Calculated properties

Calculations on SiClF2* → SiClF* + F* on the Si-terminated NiSi2(111) surface with rev-vdW-DF2 yield a Si-F distance in the transition state (breaking bond) of 1.82 Å, a magnitude of the transition state's imaginary frequency (rigid slab) of 85 cm-1, a net Bader charge on the adsorbate in the transition state of -0.39 e and a zero-point correction to the forward barrier of -0.03 eV. Calculations on the decomposition of surface-bound SiF(CH3)3 to surface-bound Si(CH3)3 and fluorine adatom on Ir(111) with rev-vdW-DF2 yield a Si-F distance in the transition state (breaking bond) of 1.91 Å, a magnitude of the transition state's imaginary frequency (rigid slab) of 98 cm-1, a net Bader charge on the adsorbate in the transition state of -0.09 e and a zero-point correction to the forward barrier of 0.00 eV. Calculations on the dissociation of adsorbed SiHF3 into adsorbed SiHF2 and adsorbed F on the Ru/Si-terminated (110) surface of CsCl-type RuSi with rev-vdW-DF2 (remark: the barrier may be too low, as DFT didn't follow the whole path; it probably has a faster way to split; DFT didn't follow the whole path) yield a Si-F distance in the transition state (breaking bond) of 2.12 Å, a magnitude of the transition state's imaginary frequency (rigid slab) of 95 cm-1, a net Bader charge on the adsorbate in the transition state of -0.54 e and a zero-point correction to the forward barrier of -0.05 eV. With rev-vdW-DF2, we obtain for the decomposition of surface-bound SiF3 to surface-bound SiF2 and fluorine adatom on Mo(110) a Si-F distance in the transition state (breaking bond) of 2.38 Å, a magnitude of the transition state's imaginary frequency (rigid slab) of 102 cm-1, a net Bader charge on the adsorbate in the transition state of -0.90 e and a zero-point correction to the forward barrier of -0.03 eV. Calculations on cleavage of fluorine from surface-bound SiF3CH3, with SiF2CH3 and F both staying adsorbed, on tetragonal WSi2(112) terminated by silicon with rev-vdW-DF2 yield a Si-F distance in the transition state (breaking bond) of 1.82 Å, a magnitude of the transition state's imaginary frequency (rigid slab) of 154 cm-1, a net Bader charge on the adsorbate in the transition state of -0.41 e and a zero-point correction to the forward barrier of -0.04 eV. With rev-vdW-DF2, we obtain for the reaction SiF3N(CH3)2* → SiF2N(CH3)2* + F* on Ni/Si-terminated NiSi(111) (remark: the saddle is mainly another motion than the bond's breaking) a Si-F distance in the transition state (breaking bond) of 1.68 Å, a magnitude of the transition state's imaginary frequency (rigid slab) of 68 cm-1, a net Bader charge on the adsorbate in the transition state of -0.53 e and a zero-point correction to the forward barrier of -0.02 eV. With rev-vdW-DF2, we obtain for the reaction SiF2N(CH3)2* → SiFN(CH3)2* + F* on Si-terminated hexagonal MoSi2(10-11) (remark: the surface itself rearranges; the barrier may be too low, as DFT didn't follow the whole path) a Si-F distance in the transition state (breaking bond) of 2.48 Å, a magnitude of the transition state's imaginary frequency (rigid slab) of 27 cm-1, a net Bader charge on the adsorbate in the transition state of -1.11 e and a zero-point correction to the forward barrier of -0.04 eV. Calculations on SiF4* → SiF3* + F* on the Si-terminated TaSi2(10-12) surface with rev-vdW-DF2 yield a Si-F distance in the transition state (breaking bond) of 1.73 Å, a magnitude of the transition state's imaginary frequency (rigid slab) of 69 cm-1, a net Bader charge on the adsorbate in the transition state of -0.44 e and a zero-point correction to the forward barrier of -0.04 eV. With rev-vdW-DF2, we obtain for *SiF3 → *SiF2 + *F on C54-TiSi2(111) (Si-terminated) a Si-F distance in the transition state (breaking bond) of 2.32 Å, a magnitude of the transition state's imaginary frequency (rigid slab) of 82 cm-1, a net Bader charge on the adsorbate in the transition state of -0.92 e and a zero-point correction to the forward barrier of -0.03 eV. Calculations on SiClF2* → SiClF* + F* on the Si-terminated Mo3Si(110) surface with rev-vdW-DF2 yield a Si-F distance in the transition state (breaking bond) of 2.64 Å, a magnitude of the transition state's imaginary frequency (rigid slab) of 38 cm-1, a net Bader charge on the adsorbate in the transition state of -0.84 e and a zero-point correction to the forward barrier of -0.03 eV. With rev-vdW-DF2, we obtain for the decomposition of surface-bound SiF4 to surface-bound SiF3 and fluorine adatom on Ru(0001) (remark: DFT didn't follow the whole path) a Si-F distance in the transition state (breaking bond) of 1.67 Å, a magnitude of the transition state's imaginary frequency (rigid slab) of 88 cm-1, a net Bader charge on the adsorbate in the transition state of -0.39 e and a zero-point correction to the forward barrier of -0.04 eV.